trigonal HfTiSe2Te2 (P3m1, trigonal), +1% biaxial strain in the (0001) plane by r2SCAN+rVV10 => D(E) averaged from about 0.2 eV below to about 0.2 eV above EF 0.255 states/eV per atom, E(ε) − E(0) 1.762 meV/atom, average in-plane stress (tensile positive) 1.094 GPa
MgSc2In (Fm-3m) by BLYP => cell volume per atom 23.2 Å^3/atom
tetragonal FeCoNi2 (P4/mmm, tetragonal), +1% biaxial strain in the (001) plane by r2SCAN meta-GGA (remark: without LO-TO splitting) => maximum zone-center phonon frequency (no LO-TO splitting) 291 cm-1
orthorhombic Ag2GeSSe2 (Imm2, orthorhombic) by PET-MAD-S 1.6 (machine-learned potential) => shear modulus (VRH average) 9.41 GPa, aggregate Young's modulus Y (VRH) 26.41 GPa, Poisson's ratio (Hill) 0.404, aggregate compressional wave velocity VP 3.275 km/s, polycrystalline transverse sound velocity 1.313 km/s, θD from the mean sound velocity 152.9 K
hexagonal HfAl2 (P6/mmm, hexagonal) by PET-OMat-S (machine-learned potential) => cell volume per atom 17.7 Å^3/atom
trigonal ZrNbCSi (P-3m1, trigonal) by DFT (PBEsol) (remark: without LO-TO splitting) => maximum zone-center phonon frequency (no LO-TO splitting) 610 cm-1
CaLaPd2As2 (P-3m1), +3.6% uniaxial strain along [11-20], other dimensions held by DFT (PBEsol) => D(E) averaged from about 0.2 eV below to about 0.2 eV above EF 0.399 states/eV per atom, E(ε) − E(0) 14.00 meV/atom, σ (uniaxial, tension positive) 5.743 GPa
rhombohedral PdCo3Si4 (R3, rhombohedral) by TASK => D(E) averaged from about 0.2 eV below to about 0.2 eV above EF 0.397 states/eV per atom
SrCa3S4 (P4/mmm) by DFT (PBEsol) => direction-averaged hole mass mh (harmonic mean) 0.475 m₀, shear modulus (VRH average) 39.36 GPa, aggregate Young's modulus Y (VRH) 96.59 GPa, C11 108.3 GPa, C12 46.68 GPa
monoclinic K4SiCN4 (C2/m, monoclinic) by r2SCAN meta-GGA => average high-frequency dielectric constant 2.871, n∞ (orientational average) 1.694
Ga2AlBP4 (Amm2), -4.5% uniaxial strain along [010] by DFT (PBEsol) => wavenumber of the lowest-lying optical phonon at the Brillouin zone centre (negative if imaginary) 74.46 cm-1
Li3N (Pm-3m), +3% uniaxial strain along [001], other dimensions held by DFT-LDA => theoretical energy gap 0.93 eV; vs observed: unstrained Li3N (P6/mmm): band gap = 2.2 eV (300 K)
rhombohedral Ga5PAs3Sb (R3m, rhombohedral) by DFT (PBEsol) => shear modulus (VRH average) 38.96 GPa, aggregate Young's modulus Y (VRH) 97.73 GPa, C11 122.8 GPa, C12 42.36 GPa, C13 32.68 GPa, C33 135.5 GPa
Au3VTe4 (P-43m) by SCAN (remark: doubtful: it includes the strain energy of another functional's geometry) => formation energy from the elements -0.29 eV atom⁻¹
SiSn (R-3m) by r2SCAN meta-GGA => cell volume per atom 27.2 Å^3/atom
orthorhombic TiPdIn (Cmcm, orthorhombic) by DFT (PBEsol) => aggregate compressional wave velocity VP 4.558 km/s, polycrystalline transverse sound velocity 2.095 km/s, θD from the mean sound velocity 274.0 K